DFT results

compound	space group	case	theory	result
hafnium indium nitride (Hf<sub>2</sub>InN)	P6<sub>3</sub>/mmc, no. 194	+3% isotropic strain within the (11-20) plane	optB88-vdW	density of states N(E) averaged over approximately E<sub>F</sub> ± 0.2 eV 0.377 states/eV per atom
ZrZn3	Pm-3m	-	LDA	density of states N(E) averaged over approximately E<sub>F</sub> ± 0.2 eV 0.666 states/eV per atom; average band velocity magnitude at E<sub>F</sub> 4.263 10⁵ m/s
titanium tantalum silicide (TiTaSi)	P4/nmm, no. 129	-	optB88-vdW	density of states N(E) averaged over approximately E<sub>F</sub> ± 0.2 eV 0.584 states/eV per atom
intermetallic MoCu<sub>2</sub>	Fd-3m, no. 227	-	HSE	density of states N(E) averaged over approximately E<sub>F</sub> ± 0.2 eV 0.638 states/eV per atom
VTi<sub>2</sub>SiC<sub>4</sub>	P3m1, no. 156	lattice parameters set to WTi<sub>2</sub>SiC<sub>4</sub> values	r2SCAN+rVV10	density of states N(E) averaged over approximately E<sub>F</sub> ± 0.2 eV 0.413 states/eV per atom
scandium titanium oxide (Sc<sub>2</sub>TiO)	Cmmm, no. 65	-	r²SCAN	density of states N(E) averaged over approximately E<sub>F</sub> ± 0.2 eV 0.712 states/eV per atom; average band velocity magnitude at E<sub>F</sub> 2.916 10⁵ m/s; intraband plasma frequency ω<sub>p</sub> (isotropic average) 3.379 eV; direction-averaged resistivity scaling figure of merit (ρ<sub>0λ</sub>) 14.81 10⁻¹⁶ Ω m²
intermetallic SrLiZn	P4/nmm, no. 129	lattice parameters set to SrMgZn values	GGA-PBEsol	density of states N(E) averaged over approximately E<sub>F</sub> ± 0.2 eV 0.827 states/eV per atom
Ti<sub>2</sub>N<sub>2</sub>Se	P-3m1, no. 164	lattice parameters set to Zr<sub>2</sub>N<sub>2</sub>Se values	mTASK	density of states N(E) averaged over approximately E<sub>F</sub> ± 0.2 eV 0.186 states/eV per atom
scandium tin telluride (Sc<sub>3</sub>SnTe<sub>2</sub>)	Immm, no. 71	-	r²SCAN	density of states N(E) averaged over approximately E<sub>F</sub> ± 0.2 eV 0.412 states/eV per atom
intermetallic Mg<sub>2</sub>InGa	P4/mmm, no. 123	-	SG4	density of states N(E) averaged over approximately E<sub>F</sub> ± 0.2 eV 0.371 states/eV per atom
intermetallic PtAg<sub>2</sub>Cu<sub>4</sub>	I4/mmm, no. 139	-	GGA-PBEsol	density of states N(E) averaged over approximately E<sub>F</sub> ± 0.2 eV 0.340 states/eV per atom; G<sub>H</sub> 44.36 GPa; Young's modulus (Voigt–Reuss–Hill average) 120.7 GPa; elastic constant C<sub>11</sub> 211.4 GPa; elastic constant C<sub>12</sub> 91.82 GPa; elastic constant C<sub>13</sub> 131.3 GPa
TaReS<sub>3</sub>Te	P3m1, no. 156	-	optB86b-vdW	density of states N(E) averaged over approximately E<sub>F</sub> ± 0.2 eV 0.915 states/eV per atom; highest spin magnetic moment among all atomic sites 0.006 Bohr magnetons